First-principles data

Crystal  Space group  Case  Theory  Remark  Result
alpha-quartz O2Si  P3221, #154  H–Hf complex (H_i–Hf_Si), lowest-energy structure taken separately for each charge  DFT-HSE06  not checked against measurements  variation in defect formation energy with Fermi level at the top of the valence band, charge state -1, isotropic volume change of -1.5% 91 meV; variation in defect formation energy with Fermi level at the top of the valence band, charge state -1, isotropic volume change of +1.5% -86 meV; formation energy at -2% (001) biaxial strain relative to the unstrained crystal, charge state -1, Fermi level at the valence band maximum 200 meV; formation energy at +2% (001) biaxial strain relative to the unstrained crystal, charge state -1, Fermi level at the valence band maximum -168 meV; formation energy at -1% strain under [100] uniaxial stress relative to the unstrained crystal, charge state -1, energetically most favourable orientation, Fermi level at the valence band maximum 11 meV; formation energy at +1% strain under [100] uniaxial stress relative to the unstrained crystal, charge state -1, energetically most favourable orientation, Fermi level at the valence band maximum -83 meV
GaN  -  N–Mn complex (N_i–Mn_Ga), lowest-energy structure taken separately for each charge  DFT-HSE06  not checked against measurements  variation in defect formation energy with Fermi level at the top of the valence band, charge state -1, isotropic volume change of -1.5% 216 meV; variation in defect formation energy with Fermi level at the top of the valence band, charge state -1, isotropic volume change of +1.5% -212 meV; formation energy at -2% (001) biaxial strain relative to the unstrained crystal, charge state -1, Fermi level at the valence band maximum 438 meV; formation energy at +2% (001) biaxial strain relative to the unstrained crystal, charge state -1, Fermi level at the valence band maximum -569 meV; formation energy at -1% strain under [100] uniaxial stress relative to the unstrained crystal, charge state -1, energetically most favourable orientation, Fermi level at the valence band maximum 25 meV; formation energy at +1% strain under [100] uniaxial stress relative to the unstrained crystal, charge state -1, energetically most favourable orientation, Fermi level at the valence band maximum -134 meV
monoclinic HfO2  P21/c  Sn on Hf's site next to interstitial Li, in its lowest form at each charge  DFT-HSE06  not checked against measurements  variation in defect formation energy with Fermi level at the top of the valence band, charge state -1, isotropic volume change of -1.5% 331 meV; variation in defect formation energy with Fermi level at the top of the valence band, charge state -1, isotropic volume change of +1.5% -319 meV; formation energy at -2% (001) biaxial strain relative to the unstrained crystal, charge state -1, Fermi level at the valence band maximum 561 meV; formation energy at +2% (001) biaxial strain relative to the unstrained crystal, charge state -1, Fermi level at the valence band maximum -575 meV; change in defect formation energy at -1% strain under uniaxial stress along [100], charge state -1, Fermi level at the VBM 122 meV; change in defect formation energy at +1% strain under uniaxial stress along [100], charge state -1, Fermi level at the VBM -126 meV
cassiterite (O2Sn)  -  substitutional Pd impurity at the Sn site (Pd_Sn), lowest-energy structure taken separately for each charge  DFT-HSE06  not checked against measurements  ΔE_f (q = 0) at a hydrostatic volume change ΔV/V_0 = -1.5% -95 meV; ΔE_f (q = 0) at a hydrostatic volume change ΔV/V_0 = +1.5% 90 meV; change in defect formation energy at -2% biaxial strain in the (001) plane for charge state 0 -165 meV; change in defect formation energy at +2% biaxial strain in the (001) plane for charge state 0 147 meV; change in defect formation energy at -1% strain under uniaxial stress along [100], charge state 0 -17 meV; change in defect formation energy at +1% strain under uniaxial stress along [100], charge state 0 16 meV